Calculated properties

With WC, we obtain for ordered MoGe$_{0.5}$Si$_{1.5}$ [Amm2] a density of states within about 0.2 eV of the Fermi level of 0.100 states/eV per atom. With Hartree-Fock+SOC, we obtain for Ge3N2O3 [Cmcm] (remark: doubtful: it relaxed to a cell whose proportions differ from the given one's by over 8%) a volume of 10.6 Å³ per atom. With Tersoff (force field), we obtain for wurtzite ZnO [P6$_{3}$mc] (-3% isotropic strain within the (10$\bar{1}$0) plane) an energy relative to the unstrained cell of 10.08 meV/atom and a mean in-plane stress, positive in tension of -3.883 GPa. Calculations on MgCu$_{2}$SiTe$_{4}$ [I$\bar{4}$2m] with GGA-PBEsol yield a lowest optical phonon at the zone centre (negative if imaginary) of 44.02 cm⁻¹. Calculations on CdIn$_{2}$S$_{4}$ [I$\bar{4}$] with DFT-LDA yield a calculated band gap of 1.31 eV. As measured, CdIn2S4 (Fd-3m) has a band gap of 2.28 eV (300 K, indirect, absorption). With r2SCAN meta-GGA, we obtain for Ba2Sr2Cd4Si3Ge [I4mm] a formation energy of -0.42 eV per atom. Calculations on HfZrCoNi [Amm2] (+1% biaxial strain in the (001) plane) with GGA-PBEsol yield a volume of 15.8 Å³ per atom. Calculations on In$_{4}$N$_{2}$PAs [Pmm2] with r2SCAN meta-GGA (remark: without LO-TO splitting) yield a highest zone-center phonon frequency of 484 cm⁻¹.